surface Zr vacancy on C49-ZrSi2(001) with Si/Zr termination, bulk-terminated surface by RPBE (remark: not checked against measurements; its lowest form is Si vacancy plus Si on Zr's site; a lower form of the defect may exist; this ideal face wouldn't be stable in equilibrium) → effective formation energy (against the bulk, stoichiometric crystal at 300 °C) 0.37 eV
clean Ru(0001) surface, reaction RuO4 → RuO4* (between the inhibitors) at a full inhibitor layer of butylphosphonic acid (bound by BuPO3H2 → PC4H10O3* + ½ H2; 5.7 per nm²), less one molecule per cell,, 1.57 nm² of surface per supercell by optB88-vdW//r2SCAN+rVV10 (remark: not checked against measurements; its electronic state is in doubt; other bonds change too; the reference layer relaxed to a lower form) → reaction energy (from the separated reactants to the adsorbed products) -4.12 eV
gaseous RuCpH(CO), name: carbonyl(cyclopentadienyl)hydridoruthenium by ωB97X-D3(BJ) → shortest Ru-C distance (center to ligand) 1.864 Å, longest Ru-C distance (center to ligand) 2.270 Å, Ru-H distance (center to ligand) 1.604 Å, C-Ru-Cp angle 129 degrees, C-Ru-H angle 86 degrees, Cp-Ru-H angle 123 degrees
gas-phase dissociation Hf(MeCp)Me(OMe) → HfMe(OMe) + MeCp by B2GP-PLYP-D3(BJ)//ωB97X-D3(BJ) (remark: not checked against measurements) → bond dissociation energy at 0 K 4.52 eV
rutile TiO2 (P42/mnm), vacancy of O, charge 0, spin 1, about C1 symmetry, nucleus: O with 3 Ti at 1.88 to 2.03 Å, 2.03 Å from the atom with the most spin by HSE06 → principal ¹⁷O hyperfine value (smallest in size) 0.31 MHz, principal ¹⁷O hyperfine value (middle in size) 3.92 MHz, principal ¹⁷O hyperfine value (largest in size) 4.79 MHz, core-polarization part of the isotropic ¹⁷O hyperfine coupling -0.59 MHz
a-SiO2 with an OH site density of 4.1 sites/nm², reaction O-[C5H15N2Si]* + MoO2Cl2 → O-MoOCl2(O[C5H15N2Si])* at a full inhibitor layer of tris(dimethylamino)(methyl)silane (bound by SiMe(NMe2)3 + H* → SiC5H15N2* + C2H7N; 1.4 per nm²), less one molecule per cell,, 1.45 nm² of surface per supercell by rev-vdW-DF2//r2SCAN+rVV10 (remark: not checked against measurements; one patch of a glass that a learned potential made; the slab has a lower form) → transition-state energy (relative to the separated reactants) 1.48 eV, activation barrier (from the adsorbed state) 2.15 eV, reaction energy (from the separated reactants to the adsorbed products) -0.03 eV
bond scission in Ta(NH2)F4* to give TaF4* and NH2* on the N-terminated ε-TaN(10-11) slab by rev-vdW-DF2 (remark: this method puts whole depositions too far uphill) → reaction energy (each species adsorbed separately) -0.71 eV
elemental rhodium (Rh), aluminum-vacancy complex, most stable configuration on the diffusion path by r2SCAN (remark: a rival form or path lies close; the same calculation in PBEsol missed its lab check) → relaxation volume -4.9 Å³
gas-phase dissociative ionization e⁻ + GaMe2(tBu) → GaMe(tBu) + CH3⁺ + 2 e⁻ by ωB97M-V//ωB97X-D3(BJ) (remark: not checked against measurements) → thermochemical threshold energy at 0 K 12.93 eV
the reaction SiH3I* → SiH2I* + H* on Ru/Si-terminated CsCl-type RuSi(110) by harmonic transition-state theory on rev-vdW-DF2 (remark: this method missed its lab check on barriers; it probably has a faster way to split) → log10 of the backward rate constant in s⁻¹ (300 °C, per site at unit coverages) 9.5, log10 of the reaction probability per collision from the gas (300 °C) 0.0
amorphous InGaZnO4 generated with a cooling rate of 3 K/ps, O atom (neighbours Ga at 1.82 Å (which has 4 O), Zn at 1.93 Å (5 O), In at 2.26 Å (6 O)), defect-free, quenched sample 2, rearranged to a lower-energy structure, broadened by 1 eV, energy axis aligned to the experimental ZnO peak by LAK with a full core hole on r2SCAN geometries (remark: such values missed their lab check; a learned potential made the glass) → onset of the O K-edge absorption (where the cross-section reaches 0.25 Mb) 531.92 eV, centroid of the O K-edge absorption (over 528 to 548 eV) 538.45 eV, peak energy of the O K-edge absorption (1st of 3 peaks) 535.0 eV, peak energy of the O K-edge absorption (2nd of 3 peaks) 538.3 eV, peak energy of the O K-edge absorption (3rd of 3 peaks) 546.6 eV
amorphous WO3 with 4.1 OH/nm² (model of the native oxide on W), reaction O-H* + Ru(EtCp)(NC4H4) → O-Ru(EtCp)* + pyrrole (Ru(EtCp)(NC4H4) = (ethylcyclopentadienyl)(pyrrolyl)ruthenium), 1.46 nm² of surface per supercell by r2SCAN+rVV10 (remark: this method missed its lab check on barriers; one patch of a glass that a learned potential made) → activation barrier (from the adsorbed state) 0.54 eV, transition-state energy (relative to the separated reactants) -0.99 eV